Computed values

At the B3LYP-D4/C-PCM level, the second transition state in the aqueous cleavage of the B-O bond of B(OH)2-OB(OH)2 (a cluster model of B2O3) by F⁻ (3 further explicit waters, etchant at 1 mol/L, associative path; at this point: B-O breaks) shows a distance between the central B and the leaving O of 2.434 Å and an imag. freq. (abs. value) of 85 cm-1.

According to hybrid DFT (HSE06), Zr-site Ti (TiZr) in monoclinic zirconium oxide (charge -2, spin 1, about C1 symmetry, nucleus: Ti with 7 O at 2.15 to 2.35 Å, part of the defect and with the most spin) (remark: not checked against measurements) has an e²qQ/h of ⁴⁷Ti of -20.1 MHz and an asymmetry parameter η of 0.81.

At the HSE06 on r2SCAN geometries level, an In atom (bonded to 6 O; 3.76 Å from the defect) at interstitial H (charge -1; as H on metal; nearest metals Ga at 1.5 Å, Ga at 2.2 Å, Ga at 2.8 Å, Ga at 3.1 Å and Ga at 3.7 Å) in a-In-Ga-O (cation ratio In:Ga = 1:2) (remark: such values missed their lab check, which had only other elements; a learned potential made the glass; usually not the lowest form at this charge; includes a lasting rearrangement of the glass) shows a ¹¹⁵In quadrupolar coupling constant C_Q of 152 MHz.

According to r2SCAN-D4//ωB97X-D3(BJ), gaseous Ir(OMe) (name: methoxoiridium) (remark: not checked against measurements; a ground state's spin is unsure; not a one-electron transition, so may not be a spectrum's first strong band) has a negative-ion vertical detachment energy of 1.39 eV.

According to PBEsol on HSE06 geometries, Hf-site Cu (CuHf) in hafnium zirconate [Pc] (polar orthorhombic phase, Hf and Zr in alternate (001) planes, charge +1, spin 2, about C1 symmetry, nucleus: Cu with 6 O at 1.94 to 2.22 Å, part of the defect and with the most spin) (remark: transition-metal guests' couplings missed their lab check; this charge is never the stable one; a lower, rearranged state exists; not a gapped ground state in this method; the orbital term is left out, and may be large) has an anisotropic part (A∥ − A_iso)/2 of the ⁶³Cu hyperfine interaction of 7.78 MHz.

According to B3LYP-D4/C-PCM with 12 explicit outer waters, [Zn(C5H8NO2)(H2O)4]⁺ dissolved in water (octahedral, singlet, ligand bound by 1 amine N and 1 carboxyl O; ligand, in any protonation state: L-prolinate) has a Zn–O(ligand carboxyl) bond distance (mean) of 2.109 Å, an average Zn–N(amino) bond distance of 2.139 Å, a mean Zn–O(water) bond distance of 2.160 Å, a number of hydrogen bonds accepted from the solute by outer-shell water molecules of 9 and a no. of H-bonds accepted from outer H₂O of 5.

At the r2SCAN+rVV10 level, a C atom (in C2H5O; bonded to 3 H and C) of reacted Si(OEt)4 (split into C6H15O3Si (on O and Zn) and C2H5O (on Zn)) on bare amorphous InGaZnO4 substrate (surface coverage 0.86 nm⁻²) (remark: one small patch, and a learned potential made the glass; other products may be lower) shows an internuclear distance of the carbon-hydrogen bond of 1.09 Å, a bond distance R(C–C) of 1.51 Å and a height above the topmost non-hydrogen atom of the adsorbate-free surface of 1.4 Å.

According to RPBE + Boltzmann transport, LiIrGa2 [Fm-3m] (remark: the same calculation in r2SCAN missed its lab check) has a phonon contribution to the electrical resistivity at 295 K of 20.0 μΩ·cm, a phonon contribution to the electrical resistivity at 373 K of 25.5 μΩ·cm and a phonon contribution to the electrical resistivity at 673 K of 46.3 μΩ·cm.